Simulation summary

* L12 Al₃Sc: PBEsol (remark: without LO-TO splitting) maximum zone-center phonon frequency (no LO-TO splitting) 337 cm-1
* ordered Cd₀.₅Hg₀.₅S [P-4m2]: PBEsol bulk modulus B0 61 GPa
* sellaite (MgF₂), -2% uniaxial strain along [001]: PBE+D3(BJ) computed energy gap 7.09 eV [expt.: unstrained MgF2 (P42/mnm): band gap = 12.0 eV]
* TaZrSi [Ima2]: MACE-MPA-0 (machine-learned potential) (remark: without LO-TO splitting) maximum zone-center phonon frequency (no LO-TO splitting) 290 cm-1
* B₂NAs [P-4m2], +2% biaxial strain in the (001) plane: optB86b-vdW total energy per atom referenced to zero strain 9.630 meV per atom, ⟨σ∥⟩ (tension positive) 7.869 GPa
* bcc Ta, +1.5% biaxial strain in the (001) plane, other dimensions held: PBEsol ρλ perpendicular to the c-axis 4.320 10⁻¹⁶ Ω m², ρ × λ parallel to the c axis 4.167 10⁻¹⁶ Ω m², total energy per atom referenced to zero strain 11.10 meV per atom, ⟨σ∥⟩ (tension positive) 6.345 GPa
* ordered Sr₀.₂₅Ca₀.₇₅ [Pm-3m]: PBE mixing enthalpy (reference states: Ca and Sr, both in space group Fm-3m) 14.50 meV per atom
* γ-AlTi, at 2 GPa: PBEsol length of lattice vector a 2.783 Å, c-axis lattice parameter 4.009 Å, volumetric mass density 4.003 g/cm^3, ⟨dNN⟩ 2.783 Å, shortest Al–X distance (X in the first shell) 2.783 Å, longest Al–X distance (X = first-shell neighbor) 2.809 Å [expt.: AlTi (tetragonal P4/mmm): a = 2.831, c = 4.067 Å (phase in multiphase Ta-doped Ti-Al alloy, XRD Rietveld refinement); AlTi (γ, L1_0, P4/mmm) at ambient pressure: density = 3.837 g/cm³]